DFT results

Within r2SCAN+rVV10, CdLiSb in Pnma is found to have a magnetic moment of 0.00 μB per atom.
GaGeLaRu2 in I4mm was studied in PBEsol, where its magnetic moment equals 0.00 μB per atom.
Cd2NbS2 in R3m was studied in r2SCAN+rVV10, where its magnetic moment equals 0.00 μB per atom.
LaPbZn in P63/mmc was studied in r2SCAN, where its magnetic moment equals 0.00 μB per atom.
La4Ru2U in C2/c was studied in r2SCAN, where its magnetic moment equals 0.00 μB per atom.
Within r2SCAN, F3Na11Te4 in I-4m2 is found to have a magnetic moment of 0.00 μB per atom.
PtReRh in Pnma was studied in LDA, where its magnetic moment equals 0.00 μB per atom.
Within r2SCAN+rVV10, AgCuLu2Te4 in Cm is found to have a magnetic moment of 0.00 μB per atom.
Within r2SCAN+rVV10, BaRhSb2 in Cmcm is found to have a magnetic moment of 0.00 μB per atom.
Within r2SCAN+rVV10, Na3VS4 in P-421c is found to have a magnetic moment of 0.00 μB per atom.
Within r2SCAN, AuHPt2 in P3m1 is found to have a magnetic moment of 0.00 μB per atom.
NbO6Rb2Ta in Ima2 was studied in r2SCAN, where its magnetic moment equals 0.00 μB per atom.
CoGe3Tc4 in P4/mmm was studied in r2SCAN (remark: the magnetic order is undecided), where its magnetic moment equals 0.00 μB per atom.
BrK3O3Sn2 in P-3m1 was studied in r2SCAN+rVV10, where its magnetic moment equals 0.00 μB per atom.
CuGa5Se8 in P-42m was studied in r2SCAN, where its magnetic moment equals 0.00 μB per atom.
Within r2SCAN+rVV10, Cu2Te3Ti in C2/m is found to have a magnetic moment of 0.00 μB per atom.
Within HSE06, InO8Sb2Y in P-31m is found to have a magnetic moment of 0.00 μB per atom.
LiPt2Tc3 in P-6m2 was studied in r2SCAN, where its magnetic moment equals 0.00 μB per atom.
Within r2SCAN+rVV10, PoSe2 in R-3m is found to have a magnetic moment of 0.00 μB per atom.
Br3INa4 in Pm-3m was studied in r2SCAN, where its magnetic moment equals 0.00 μB per atom.
Ga2O3 in P1 was studied in r2SCAN, where its magnetic moment equals 0.00 μB per atom.
Within r2SCAN, CrS in P63/mmc is found to have a magnetic moment of 0.00 μB per atom.
GaO3Sc in C2/m was studied in r2SCAN, where its magnetic moment equals 0.00 μB per atom.
Within r2SCAN+rVV10, CuLi8N3 in P6/mmm is found to have a magnetic moment of 0.00 μB per atom.
Nd3Sb5Zr in P63/mcm was studied in r2SCAN+rVV10 (remark: 4f moments left out), where its magnetic moment equals 0.00 μB per atom.
Within PBE, Li3Hg in P63/mmc is found to have a magnetic moment of 0.00 μB per atom.
Within r2SCAN, CuPdZn2 in Fm-3m is found to have a magnetic moment of 0.00 μB per atom.
Within r2SCAN+rVV10, Br3Cl3Cs2 in P21/m is found to have a magnetic moment of 0.00 μB per atom.
Within r2SCAN, MoS4Ta in Pm is found to have a magnetic moment of 0.00 μB per atom.
Au2HgPd in P4/mmm was studied in r2SCAN, where its magnetic moment equals 0.00 μB per atom.
Na2O3Zn2 in P21/c was studied in r2SCAN, where its magnetic moment equals 0.00 μB per atom.
Within HSE06, HgNbO3 in C2/m is found to have a magnetic moment of 0.00 μB per atom.